| compound | symmetry | system | functional | remark | result |
|---|---|---|---|---|---|
| michenerite (BiPdTe) | - | (001) surface, thickness t = 10.0 Å | r2SCAN+SOC | - | DOS near E_F (about ±0.2 eV) 0.451 states/eV per atom |
| Sn2Si7C | R3m | - | rev-vdW-DF2 | - | DOS near E_F (about ±0.2 eV) 0.113 states/eV per atom |
| Zr-Co-Ga compound Zr4CoGa | P4/mcc, no. 124 | (101) surface, thickness t = 4.1 Å | HSE06 | doubtful: it includes the strain energy of another functional's geometry | specific surface energy 1.73 J/m² |
| Ta-Rh compound Ta2Rh3 | Fdd2, no. 43 | neutral O_i defect, Rh-rich limit, 30-atom supercell | r2SCAN | - | defect formation energy -1.70 eV |
| beta-SnTe | - | Tl_Sn defect, 1 of 16 replaced | HSE06 | doubtful: it includes the strain energy of another functional's geometry | substitutional energy -0.20 eV |
| As4Ga6InP3 | R3m, no. 160 | neutral As_P defect (site 2 of 3), simulation box of 42 atoms | revPBE0 | - | calculated widest gap in the density of states around E_F 2.145 eV; calculated electronic gap between occupied and empty levels 2.145 eV |
| Rb5Au3O2 (rubidium gold oxide) | Pbam, no. 55 | (100) surface, thickness t = 14.6 Å | HSE06 | - | average nearest-neighbor distance ⟨d_NN⟩ 2.701 Å; slab thickness between the outermost nuclei 14.48 Å; minimum nearest-neighbour distance 1.950 Å |
| Ca2MgS3 (calcium magnesium sulfide) | Immm, no. 71 | - | WC | without LO-TO splitting | ω_max(Γ) 280 1/cm |
| IrNiSe4 (iridium nickel selenide) | C2/m, no. 12 | neutral V_Ir defect, vs. pure elements, 36 atoms/cell | r2SCAN+D3(BJ) | doubtful: the cell, or its vacuum, may be too small for this result | defect formation energy 2.01 eV |
| Ge3SiSn4 | Pmm2, no. 25 | neutral V_Sn defect (site 4 of 4), vs. pure elements, 32 atoms/cell | revTPSS | doubtful: it includes the strain energy of another functional's geometry | defect formation energy 0.41 eV |
| Ta2NbSi2 | P4/mbm | (100) surface, 10.0 Å film | PET-OMAD-S (machine-learned potential) | - | specific surface energy 2.68 J/m² |
| Sc-Ru-In compound ScRuIn | I4mm, no. 107 | (110) surface, thickness t = 4.7 Å | r2SCAN+D3(BJ) | - | work function 4.14 eV |
| Sc-Zr-Zn compound ScZr2Zn5 | I4/mmm, no. 139 | - | PET-MAD-S 1.6 (machine-learned potential) | - | lowest optical phonon frequency at Γ (imaginary shown as negative) 78.58 1/cm |
| Li2NbVSe4 (lithium niobium vanadium selenide) | P-6m2, no. 187 | (11-20) surface, thickness t = 5.1 Å | HSE06 | - | calculated bandgap energy 0.18 eV |
| β′-LiNiO4P | - | Ge_P defect, 1 of 6 replaced | r2SCAN | doubtful: two programs disagree under PBEsol | net spin magnetic moment per cell 12.96 Bohr magnetons |
| ScNi3B2 | Imma | neutral Ni-on-Sc antisite, 36-atom cell | r2SCAN | - | DOS near E_F (about ±0.4 eV) 0.449 states/eV per atom |
| AlAs3Ga4P2 | Cm, no. 8 | - | GFN1-xTB (tight binding) | - | ΔH_mix relative to Al5P2As3 (Imm2) and Ga5P2As3 (Imm2) -20.84 meV atom⁻¹ |
| Ti6C3N2 | C2/m | O substituting for C (site 1 of 2), 1 in 9 | PBEsol | - | DOS near E_F (about ±0.4 eV) 0.340 states/eV per atom |
| BrClHNa | Cm, no. 8 | - | HSE06 | - | average volume per atom 27.6 Å³/atom |
| AsS2Y3 | P-3m1, no. 164 | (10-10) surface, thickness t = 3.4 Å | PBEsol | doubtful | work function 4.32 eV |
| Ba-Pt-In-Sn compound BaPt2InSn | P2_1/m, no. 11 | - | r2SCAN | - | a-axis length 4.890 Å; unit cell dimension b 4.706 Å; c 10.61 Å; mass per unit volume 10.36 g/cc; average nearest-neighbor distance ⟨d_NN⟩ 2.813 Å; β (conventional cell) 92.45 degrees |
| Hf-Cr-Al compound HfCr2Al5 | C2/m, no. 12 | - | r2SCAN | - | DOS near E_F (about ±0.4 eV) 0.585 states/eV per atom |
| Y5Ta2O12 (yttrium tantalum oxide) | C2/m, no. 12 | - | MACE-MPA-0 (machine-learned potential) | - | average volume per atom 13.7 Å³/atom |
| La3InO6 (lanthanum indium oxide) | Cmc2_1, no. 36 | S_O defect (site 4 of 4), 1 of 24 replaced | HSE06 | - | calculated widest gap in the density of states around E_F 3.928 eV; calculated electronic gap between occupied and empty levels 3.928 eV |